ordered MnSi<sub>0.5</sub>Ge<sub>0.5</sub> [P2<sub>1</sub>] by SevenNet-l3i5 (machine-learned potential) → min. optical phonon freq. at Γ (imag. as negative) 102.9 cm^-1
AgCu2Sn [P-6m2] by DFT (LDA) → min. optical phonon freq. at Γ (imag. as negative) 89.40 cm^-1
TiSiN<sub>2</sub>O [Cc] by MACE-MPA-0+D3(BJ) (machine-learned potential) (remark: doubtful: it relaxed to a cell whose proportions differ from the given one's by over 8%) → min. optical phonon freq. at Γ (imag. as negative) 114.9 cm^-1
Ga5PAs4 [R3m] by PET-OMat-S (machine-learned potential) → min. optical phonon freq. at Γ (imag. as negative) 43.23 cm^-1
FeNiSi<sub>2</sub> [P2<sub>1</sub>] by PET-OMat-S (machine-learned potential) → min. optical phonon freq. at Γ (imag. as negative) 173.1 cm^-1
Mg<sub>2</sub>Sn<sub>2</sub>As<sub>3</sub> [R3m] by DFT-PBE → min. optical phonon freq. at Γ (imag. as negative) 28.20 cm^-1
In3NPAs [Imm2] by DFT-PBEsol → min. optical phonon freq. at Γ (imag. as negative) 45.55 cm^-1
Hg2SSe [P3m1] by Stillinger-Weber (force field) → min. optical phonon freq. at Γ (imag. as negative) 49.95 cm^-1
AuGaTe2 [R3m] by MACE-MPA-0 (machine-learned potential) → min. optical phonon freq. at Γ (imag. as negative) 29.89 cm^-1
Sn<sub>2</sub>SiGe<sub>3</sub> [Cm] by PET-OMat-S (machine-learned potential) → min. optical phonon freq. at Γ (imag. as negative) 60.80 cm^-1
Pb<sub>3</sub>S<sub>2</sub>Se [I4/mmm] by DFT-PBEsol → min. optical phonon freq. at Γ (imag. as negative) 27.52 cm^-1
HfWO<sub>4</sub> [P2<sub>1</sub>] by DFT-PBE → min. optical phonon freq. at Γ (imag. as negative) 109.3 cm^-1
ScAlO<sub>3</sub> [R-3] by rigid-ion Morse (force field) → min. optical phonon freq. at Γ (imag. as negative) 239.5 cm^-1
CrTiHfN<sub>3</sub> [I4mm] by PET-OMat-S (machine-learned potential) → min. optical phonon freq. at Γ (imag. as negative) 115.5 cm^-1
PtPdSi<sub>2</sub> [Pmc2<sub>1</sub>] by PET-OMAD-S (machine-learned potential) → min. optical phonon freq. at Γ (imag. as negative) 49.31 cm^-1
ScZrGa<sub>2</sub>Ge<sub>2</sub> [Amm2] by PET-OMAD-S (machine-learned potential) → min. optical phonon freq. at Γ (imag. as negative) 103.3 cm^-1
Al<sub>4</sub>C<sub>2</sub>Si [R-3m] by DFT-PBE → min. optical phonon freq. at Γ (imag. as negative) 140.0 cm^-1
RuIr3O8 [Cmmm] by SevenNet-l3i5 (machine-learned potential) → min. optical phonon freq. at Γ (imag. as negative) 115.7 cm^-1
Ga<sub>5</sub>P<sub>2</sub>As<sub>2</sub>Sb [Cm] by DFT-PBEsol → min. optical phonon freq. at Γ (imag. as negative) 53.96 cm^-1
TiPdSi<sub>2</sub> [Pmc2<sub>1</sub>] by MACE-MPA-0 (machine-learned potential) → min. optical phonon freq. at Γ (imag. as negative) 48.23 cm^-1
Ti<sub>2</sub>PtNiSi<sub>2</sub> [P2<sub>1</sub>/m] by MACE-MPA-0 (machine-learned potential) → min. optical phonon freq. at Γ (imag. as negative) 96.67 cm^-1
CeAgCuGe<sub>2</sub> [I-4m2] by MACE-MPA-0 (machine-learned potential) → min. optical phonon freq. at Γ (imag. as negative) 37.83 cm^-1
GdYSb<sub>2</sub> [R-3m] by DFT-PBE → min. optical phonon freq. at Γ (imag. as negative) 99.41 cm^-1
CoNi3B2 [Fmm2] by MACE-MPA-0 (machine-learned potential) → min. optical phonon freq. at Γ (imag. as negative) 125.3 cm^-1
PtPd3Ni2Si3 [Amm2] by DFT-PBEsol → min. optical phonon freq. at Γ (imag. as negative) 83.23 cm^-1
ordered NiGe<sub>0.5</sub>Si<sub>0.5</sub> [P2<sub>1</sub>/m] by DFT-PBE → min. optical phonon freq. at Γ (imag. as negative) 119.4 cm^-1
InBP<sub>2</sub> [P3m1] by DFT-PBEsol → min. optical phonon freq. at Γ (imag. as negative) 69.49 cm^-1
ordered W<sub>0.75</sub>Mo<sub>0.25</sub>Si<sub>2</sub> [Cmmm] by DFT-PBE → min. optical phonon freq. at Γ (imag. as negative) 116.7 cm^-1
TiVCo<sub>2</sub>Si<sub>2</sub> [Pmn2<sub>1</sub>] by MACE-MPA-0 (machine-learned potential) → min. optical phonon freq. at Γ (imag. as negative) 120.3 cm^-1
LaCu<sub>2</sub>InO<sub>4</sub> [C2/m] by DFT-PBE → min. optical phonon freq. at Γ (imag. as negative) 70.43 cm^-1
NbVC [P21/m] by SevenNet-0 (machine-learned potential) → min. optical phonon freq. at Γ (imag. as negative) 154.5 cm^-1
FeCo<sub>2</sub>Pt [C2/m] by EAM (force field) → min. optical phonon freq. at Γ (imag. as negative) 101.2 cm^-1